Q: What does MACE-MPA-0 (machine-learned potential) give for a Pt-on-Pd substitution (4-fold site) in Co3Pd2CuSe8 in R3m, #160 (1-in-4 replacement)?
A: The substitution energy is 0.24 eV.

Q: What does vdW-DF3-opt2 give for an In-on-Ga substitution in Ti6Ga2P in P-62m, #189 (1-in-6 replacement)?
A: The substitution energy is 1.15 eV.